formula  case  functional  remark  result
MFM capacitor at V = 0 (film: Pca21 Hf0.5Zr0.5O2 (001), both electrodes: W (110))  8 cation layers thick, ordered alloy, bcc W strained to match the film, abrupt interfaces, single domain, polarization relative to cubic fluorite, 1/6 extra O per outermost cation at the top interface, P pointing toward that interface  r2SCAN+rVV10  not checked against measurements  out-of-plane electric field in the film (negative if it opposes the polarization) 2.5 MV/cm
MFM capacitor at V = 0 (film: Pca21 HfO2 (001), both electrodes: W (110))  8 cation planes thick, bcc W strained to fit the film, abrupt single-domain model, polarization counted from cubic fluorite, with 1/2 H added for each outermost cation at its top interface, polarized toward the top interface  TASK on r2SCAN+rVV10 geometries  not checked against measurements  out-of-plane electric field in the film (negative if it opposes the polarization) 2.0 MV/cm
a shorted capacitor of wurtzite Al0.67Sc0.33N (0001) between Pt(111) electrodes  8 cation planes thick, ordered alloy with zigzag chains of the rarer cation, fcc Pt strained to fit the film, abrupt single-domain model, with Ga in place of all the outermost cations at its top interface, polarized toward the top interface  PBEsol on r2SCAN+rVV10 geometries  not checked against measurements  out-of-plane electric field in the film (negative if it opposes the polarization) 2.6 MV/cm
MFM capacitor at V = 0 (film: Pca21 Hf0.5Zr0.5O2 (001), both electrodes: Mo (110))  8 cation planes thick, ordered alloy, bcc Mo strained to fit the film, abrupt single-domain model, polarization counted from cubic fluorite, with Ti in place of all the outermost cations at its top interface, polarized away from the top interface  r2SCAN+rVV10  not checked against measurements  out-of-plane electric field in the film (negative if it opposes the polarization) 2.4 MV/cm
MFM capacitor at V = 0 (film: Pca21 Hf0.5Zr0.5O2 (001), both electrodes: Ir (111))  8-cation-layer film, cation-ordered, fcc Ir electrodes strained to the film's lattice, monodomain, sharp interfaces, polarization referenced to the cubic fluorite phase  LDA on r2SCAN+rVV10 geometries  not checked against measurements; the electrode is strained by up to 6.7%  out-of-plane electric field in the film (negative if it opposes the polarization) 2.4 MV/cm
short-circuited NiAl(001)/Zn0.67Mg0.33O(0001)/NiAl(001) capacitor with a wurtzite film and Al-terminated electrodes  8 cation planes thick, ordered alloy with zigzag chains of the rarer cation, CsCl-type NiAl strained to fit the film, single domain  r2SCAN+rVV10  not checked against measurements; an interface reacted; sensitive to the k-mesh; carriers spilled into the film in r2SCAN+rVV10, so barriers and fields reflect a pinned band edge, not the interface  out-of-plane electric field in the film (negative if it opposes the polarization) 2.4 MV/cm
short-circuited ZrN(111)/HfO2(001)/ZrN(111) capacitor with a polar Pca2_1 film and N-terminated electrodes  8 cation layers thick, ZrN (NaCl structure) strained to the film's in-plane lattice, single-domain state, abrupt interfaces, polarization zero at cubic fluorite  PBEsol on r2SCAN+rVV10 geometries  not checked against measurements; the electrode is strained by up to 6.9%; an electrode reconstructed  out-of-plane electric field in the film (negative if it opposes the polarization) 8.2 MV/cm
w-Al0.67Sc0.33N(0001) capacitor (Mo(110) electrodes, shorted, V = 0)  8 cation planes thick, ordered alloy with zigzag chains of the rarer cation, bcc Mo strained to fit the film, single domain, with 1/3 O added for each outermost cation at its top interface, polarized toward the top interface  r2SCAN+rVV10  not checked against measurements; an interface reacted  out-of-plane electric field in the film (negative if it opposes the polarization) 1.6 MV/cm
short-circuited TiN(111)/Hf0.5Zr0.5O2(001)/TiN(111) capacitor with a polar Pca2_1 film and Ti-terminated electrodes  8-cation-layer single-domain film, chemically ordered alloy, rock-salt TiN electrodes strained to match it, abrupt interfaces, polarization relative to cubic fluorite, F-enriched top interface (1/2 atom added per outermost cation), polarized toward the bottom electrode  RPBE on r2SCAN+rVV10 geometries  not checked against measurements  out-of-plane electric field in the film (negative if it opposes the polarization) -1.5 MV/cm
a shorted capacitor of polar (Pca21) ZrO2 (001) between Re(0001) electrodes  8 cation planes thick, hcp Re strained to fit the film, abrupt single-domain model, polarization counted from cubic fluorite  r2SCAN+rVV10  not checked against measurements; the electrode is strained by up to 6.0%  out-of-plane electric field in the film (negative if it opposes the polarization) 5.1 MV/cm
a shorted capacitor of polar (Pca21) ZrO2 (001) between Ti-ended TiN(111) electrodes  8 cation planes thick, rock-salt TiN strained to fit the film, abrupt single-domain model, polarization counted from cubic fluorite, with 1/2 O removed and 1/2 F added for each outermost cation at its top interface, polarized toward the top interface  RPBE on r2SCAN+rVV10 geometries  not checked against measurements  out-of-plane electric field in the film (negative if it opposes the polarization) -0.8 MV/cm
MFM capacitor at V = 0 (film: Pca21 HfO2 (001), both electrodes: Mo (110))  8 cation planes thick, bcc Mo strained to fit the film, abrupt single-domain model, polarization counted from cubic fluorite, with 1/2 O added and 1/2 H added for each outermost cation at its top interface, polarized away from the top interface  PBEsol on r2SCAN+rVV10 geometries  not checked against measurements  out-of-plane electric field in the film (negative if it opposes the polarization) 2.5 MV/cm
short-circuited WSi2/o-Hf0.5Zr0.5O2/WSi2 heterostructure (polar Pca2_1 phase, Si-terminated electrodes, all layers (001)-oriented)  8 cation planes thick, ordered alloy, tetragonal WSi2 strained to fit the film, abrupt single-domain model, polarization counted from cubic fluorite  PBEsol on r2SCAN+rVV10 geometries  not checked against measurements  out-of-plane electric field in the film (negative if it opposes the polarization) 4.9 MV/cm
(001)-oriented ferroelectric PbZr0.5Ti0.5O3 film (P4mm) sandwiched between short-circuited cobalt-terminated CoAl(001) electrodes  17 cation planes thick, ending in (Zr,Ti)O2, ordered alloy, CsCl-type CoAl strained to fit the film, abrupt single-domain model  r2SCAN+rVV10  not checked against measurements; sensitive to spin; a band edge is near the Fermi level in r2SCAN+rVV10, so carriers may spill into the film  out-of-plane electric field in the film (negative if it opposes the polarization) -3.9 MV/cm
w-ZnO(0001) capacitor (Mo(110) electrodes, shorted, V = 0)  N = 8 cation layers, bcc Mo electrodes in-plane strained to the film, one domain  RPBE on r2SCAN+rVV10 geometries  not checked against measurements; an interface reacted; carriers spilled into the film in r2SCAN+rVV10, so barriers and fields reflect a pinned band edge, not the interface  out-of-plane electric field in the film (negative if it opposes the polarization) 0.3 MV/cm
short-circuited WSi2/o-HfO2/WSi2 heterostructure (polar Pca2_1 phase, Si-terminated electrodes, all layers (001)-oriented)  8 cation planes thick, tetragonal WSi2 strained to fit the film, abrupt single-domain model, polarization counted from cubic fluorite  RPBE on r2SCAN+rVV10 geometries  not checked against measurements  out-of-plane electric field in the film (negative if it opposes the polarization) 5.4 MV/cm
short-circuited TaN(111)/ZrO2(001)/TaN(111) capacitor with a polar Pca2_1 film and Ta-terminated electrodes  8 cation layers thick, TaN (NaCl structure) strained to the film's in-plane lattice, single-domain state, abrupt interfaces, polarization zero at cubic fluorite  TASK on r2SCAN+rVV10 geometries  not checked against measurements; an electrode reconstructed  out-of-plane electric field in the film (negative if it opposes the polarization) 4.7 MV/cm
ZrO2(100) thin-film capacitor (tetragonal P42/nmc phase, Pt(110) electrodes, short-circuited)  8 cation planes thick, polar-phase lattice imposed, pseudocubic Miller indices, fourfold axis in the interface plane along the polar phase's long axis, fcc platinum strained to the film, atomically sharp single-domain model  LDA on r2SCAN+rVV10 geometries  not checked against measurements; the electrode is strained by up to 5.3%; an electrode reconstructed  out-of-plane electric field in the film (magnitude) 0.2 MV/cm
short-circuited IrO2(100)/Hf0.5Zr0.5O2(001)/IrO2(100) capacitor with a polar Pca2_1 film and O-terminated electrodes  8 cation planes thick, ordered alloy, rutile IrO2 strained to fit the film, abrupt single-domain model, polarization counted from cubic fluorite, with 1/2 O removed and 1/2 F added for each outermost cation at its top interface, polarized toward the top interface  LDA on r2SCAN+rVV10 geometries  not checked against measurements; an electrode reconstructed; the film became distorted at an interface  out-of-plane electric field in the film (negative if it opposes the polarization) -9.1 MV/cm
MFM capacitor at V = 0 (film: Pca21 ZrO2 (111), both electrodes: Ru (0001))  6 cation planes thick, hcp Ru strained to fit the film, abrupt single-domain model, polarization counted from cubic fluorite, with 1/2 O removed and 1/2 N added for each outermost cation at its top interface, polarized toward the top interface  TASK on r2SCAN+rVV10 geometries  not checked against measurements  out-of-plane electric field in the film (negative if it opposes the polarization) -1.2 MV/cm
MFM capacitor at V = 0 (film: Pca21 Hf0.5Zr0.5O2 (001), both electrodes: Pd (110))  8-cation-layer film, cation-ordered, fcc Pd electrodes strained to the film's lattice, monodomain, sharp interfaces, polarization referenced to the cubic fluorite phase  TASK on r2SCAN+rVV10 geometries  not checked against measurements; an electrode reconstructed  out-of-plane electric field in the film (negative if it opposes the polarization) 2.8 MV/cm
w-AlN(0001) capacitor (Pt(111) electrodes, shorted, V = 0)  8 cation planes thick, fcc Pt strained to fit the film, abrupt single-domain model, with 1 N added for each outermost cation at its top interface, polarized toward the top interface  PBEsol on r2SCAN+rVV10 geometries  not checked against measurements; an electrode reconstructed  out-of-plane electric field in the film (negative if it opposes the polarization) -6.1 MV/cm
MFM capacitor at V = 0 (film: Pca21 ZrO2 (001), both electrodes: Mo (110))  8 cation planes thick, bcc Mo strained to fit the film, abrupt single-domain model, polarization counted from cubic fluorite, with 1/2 O added for each outermost cation at its top interface, polarized toward the top interface  TASK on r2SCAN+rVV10 geometries  not checked against measurements  out-of-plane electric field in the film (negative if it opposes the polarization) -0.2 MV/cm
a shorted capacitor of polar (Pca21) HfO2 (001) between Ti-ended TiN(111) electrodes  8 cation planes thick, rock-salt TiN strained to fit the film, abrupt single-domain model, polarization counted from cubic fluorite  PBEsol on r2SCAN+rVV10 geometries  not checked against measurements  out-of-plane electric field in the film (negative if it opposes the polarization) 0.8 MV/cm